Simulation summary

With PBEsol, we obtain for PtNiSi (space group F-43m) a V/N of 13.8 Å^3/atom.
Calculations on AgAuPdSn (space group Pmn21) with PBEsol yield a V/N of 17.3 Å^3/atom.